Computed values

| Compound | Symmetry | System | Theory | Remark | Result |
|---|---|---|---|---|---|
| Q³ α-cristobalite SiO2(101) surface (4.9 SiOH nm⁻²) | - | band of the O-H stretch of hydrogen-bonded OH bonded to Si (2 modes per cell) at the reacting site before the step Hf-O-H* + ZrCl4 → Hf-O-ZrCl3* + HCl (earlier: HfCl4 binds at O-H and loses Cl as HCl, then H2O replaces the grafted group's Cl with OH, releasing HCl (three times)), simulation cell of 1.6 nm² | r²SCAN+rVV10 | - | mean length of the stretching bonds 0.983 Å; Cartesian force constant between the bond's two atoms (along the bond) 39.5 eV/Å²; hydrogen-bond length from H to O 1.77 Å |
| interstitial O2 in a-InGaZnO4 (cooling rate 270 K/ps) | - | void-edge site that at charge 0 holds end-on triplet O2, distal O not bonded to a metal, proximal O 2.52 Å from In, EF at the conduction band bottom, measured against gas-phase O2 | r²SCAN | a learned potential made the glass; not checked against measurements, and a related check on crystals missed; without dispersion; one site in one model; in a larger cell the conduction band may take its electrons | formation energy (charge -2) 0.07 eV |
| adsorbed SiF3 on Si-terminated NiSi2(111) | - | - | optB88-vdW//rev-vdW-DF2 | the same calculation in rev-vdW-DF2 missed its lab check | formation energy (against HF(g), SiH4(g) and H2(g)) -4.62 eV |
| polar orthorhombic HfO2 | Pca21, #29 | hafnium monovacancy (VHf), most stable geometry for each charge state | r²SCAN | a doubtful state; not checked against measurements | relaxation volume (charge -4, Fermi level at the valence band top) 10.8 Å³; relaxation volume (charge -4, Fermi level at the conduction band bottom) 3.7 Å³; slope of the formation energy with tensile biaxial strain in the (001) plane (charge -4, Fermi level at the valence band top) -151 meV/%; slope of the formation energy with tensile strain under uniaxial stress along [100] (charge -4, Fermi level at the valence band top) 19 meV/% |
| NH2 adsorbed on CoSi2(110) exposing both Co and Si atoms | - | - | rev-vdW-DF2 | - | shortest bond from adsorbate N to surface Si 1.93 Å; N-H bond length within the adsorbate 1.03 Å |
| hydroxylated monoclinic ZrO2(-111) surface (4.5 bridging OH/nm²) | - | C atom (in C5H9O2; bonded to 2 O and C) of reacted tBuCOOH (split into C5H9O2 (on Zr) and H (on O)), θ = 0.75 nm⁻² | r²SCAN+rVV10 | other products may be lower | shortest bond length C-O 1.26 Å; longest bond length C-O 1.27 Å; bond length C-C 1.52 Å; height above the adsorbate-free surface's top heavy atom 1.1 Å |
| gaseous C6F6 | - | name: hexafluorobenzene | PBE0-D3(BJ)//ωB97X-D3(BJ) | this method's mean absolute error is over its lab check's limit | adiabatic electron affinity 0.51 eV |
| the reaction C2H6* → C2H5* + H* on Mo(321) | - | - | rev-vdW-DF2 | this method missed its lab check | activation barrier from the adsorbed reactant 0.48 eV; energy of the transition state relative to the gas-phase reactant 0.10 eV |
| gas-phase dissociative ionization e⁻ + Si(O)Me2 → Si(O)Me + CH3⁺ + 2 e⁻ | - | - | r²SCAN-D4//ωB97X-D3(BJ) | not checked against measurements | thermochemical threshold energy at 0 K 13.49 eV |
| Nb(110) clean surface | - | reaction MoCl5 → MoCl4* + Cl* (dissociative adsorption), surface supercell of 1.23 nm² | rev-vdW-DF2//r²SCAN+rVV10 | not checked against measurements | adsorption energy before reaction (negative if bound) -7.99 eV; reaction energy (from the separated reactants to the product, at the best site found) -9.06 eV |
| the gas-phase reaction Al(NH2)(NMe2)2 → Al(NH2)(NMe2) + NMe2 | - | - | a collision-limit estimate on PBE0-D3(BJ) | not checked against measurements | log10 of an upper bound on the high-pressure rate constant in s⁻¹ (200 °C) -19.7; log10 of an upper bound on the high-pressure rate constant in s⁻¹ (300 °C) -12.8; log10 of an upper bound on the high-pressure rate constant in s⁻¹ (400 °C) -7.9 |
| clean C54 TiSi2(001) surface | - | surface Ti atom (bonded to 8 Si, and to N of the adsorbate; level with the adsorbate-free surface's top heavy atom) beside intact adsorbed pyrrole, θ = 0.64 nm⁻² | r²SCAN+rVV10 | the thin slab distorts; the surface is metastable, as it has a lower form | shortest bond length Ti-Si 2.58 Å; longest bond length Ti-Si 3.06 Å; bond length Ti-N (to the adsorbate) 2.24 Å |
| O-site F dopant in a-In2O3 | - | charge -1, as a fluoride ion, with two electrons trapped near it, with F bonded to In at 2.14 Å, In at 2.42 Å, In at 2.60 Å | r²SCAN | a learned potential made the glass; in a larger cell the conduction band may take its electrons | highest harmonic wavenumber of the defect's atoms, with the host held 340 cm-1; Bader charge of that F -0.81 e |
| gas-phase reaction MoO2Br2 + HOSiH2OSiH2OH → MoO(OSiH2OSiH2OH)(OH)Br2 | - | second reactant: a molecular model of a pair of neighbouring silanols; surface modeled: silica | transition-state theory with Eckart tunneling on ωB97M-V//ωB97X-D3(BJ) | not checked against measurements; a proton relay through the neighboring OH wasn't searched, and can be far lower; another of the model's groups binds in the highest saddle, which may lie too low | log10 of the reaction probability per collision (100 °C, high-pressure limit) -12.6; log10 of the reaction probability per collision (200 °C, high-pressure limit) -11.6; log10 of the reaction probability per collision (300 °C, high-pressure limit) -10.9; log10 of the reaction probability per collision (400 °C, high-pressure limit) -10.3 |
| Ir(111) with a quarter monolayer of O adsorbed at fcc hollows in a (2×2) pattern | - | Cl atom (in Cl5W; bonded to W; Cl-W 2.25 Å; one of 2 alike) of reacted WCl6 (split into Cl5W (on Ir and O) and Cl (on Ir)), θ = 0.98 nm⁻² | r²SCAN ΔSCF on r²SCAN+rVV10 geometries | its lab check passed, but had no case like this; other products may be lower | core-level Cl 2p3/2 binding energy (from the Fermi level, calibrated to one measured line) 197.99 eV |
| dimerized Si(100)-(2×1), θ(H) = 1 ML, one H on every dimer atom | - | reaction Si-H* + CoCp2 → Si-Co(C5H5)* + CpH (ligand exchange on a hydrogen-ended surface), surface supercell of 1.18 nm² | HSE06-D3(BJ)//r²SCAN+rVV10 with a ωB97M-V cluster correction | not checked against measurements | adsorption energy before reaction (negative if bound) -0.57 eV; reaction energy (from the separated reactants to the adsorbed products, before desorption) 0.55 eV |
| unsupported ultrathin film of rutile-phase TiO2 (P42/mnm) consisting of 6 cation planes parallel to (101) | - | 2×1 cell, with 1 × (O replaced by 2 F) on each face per 50 Å² cell | one-shot HSE06 on r²SCAN+rVV10 orbitals and geometries | not checked against measurements; one-shot gaps come out too wide in this compound; the k-mesh can miss a band edge | electron affinity (mean of both faces) 4.42 eV; calculated band gap (counting any surface states) 4.01 eV |
| N substituting for O in amorphous Al2O3 sandwiched between Ru(0001) electrodes | - | distance to the outermost electrode plane 1.4 Å, interface 1, neighbours: 2 Al, 1 Ru, sheet density 10.5×10¹³ cm⁻² | LAK | one site in one model; the defect moves or rebonds away from this site | number of Bader electrons that the electrode gains from the defect 0.22; Bader charge of the N atom -1.32 e |
| the gas-phase dissociative electron attachment e⁻ + AcOEt → CH3CH2OCO⁻ + CH3 | - | parent molecule: ethyl acetate | PBE0-D3(BJ)//ωB97X-D3(BJ) | not checked against measurements | thermochemical threshold energy at 0 K 2.83 eV |
| CHO2 monoanion in an aqueous medium | - | singlet; ligand, in any protonation state: formate | B3LYP-D4/C-PCM with 12 explicit outer waters | - | mean number of hydrogen bonds donated to the outer waters 0.0; mean number of hydrogen bonds accepted from the outer waters 4.7 |
| wurtzite ZnO | - | zinc-site boron, charge +1, no free-carrier scattering, 1e20 defects/cm³ | HSE06 (partly with r²SCAN force constants) + T-matrix and Boltzmann transport | the same calculation in r2SCAN missed its lab check on dopants that give free carriers; the defect's scattering is probably a little low; the longest shear waves are probably too slow | mean phonon-defect scattering rate (0.5 THz) 0.041 ns⁻¹; mean phonon-defect scattering rate (1 THz) 0.49 ns⁻¹ |
| one Ti atom on free-standing monolayer graphene with a single C vacancy at 2% biaxial stretching | - | - | rev-vdW-DF2 on r²SCAN+rVV10 geometries | the same calculation in r2SCAN+rVV10 missed its lab check | binding energy (at its deepest site, against the free atom, positive if bound) 8.77 eV; energy relative to the free atom (at the transition state for passing through) -5.19 eV; energy relative to an adatom on the pristine sheet (at its deepest site) -6.79 eV; energy relative to an adatom on the pristine sheet (at the transition state for passing through) -3.21 eV |
| polar orthorhombic (Pca21) HfO2 with Ti on 6.25% of the cation sites | - | +2% biaxially strained (111) film, disorder represented by a single Hf30Ti2O64 SQS, concerted polarization flip along the tetragonal pathway | HSE06 on r²SCAN+rVV10 geometries | the tetragonal structure is distorted | calculated band gap (at the transition state) 4.91 eV |
| hexagonal NbSi2 | - | monocrystalline with (10-10) top facet, current flow in the plane of that facet and normal to [-12-10], zero surface specularity | r²SCAN + a Boltzmann size-effect model | not checked against measurements; its bulk resistivity comes from a calculation that missed its lab check | thin-film resistivity at 295 K (5 nm thick) 31.0 μΩ cm; thin-film resistivity at 295 K (10 nm thick) 25.9 μΩ cm; thin-film resistivity at 295 K (20 nm thick) 23.5 μΩ cm |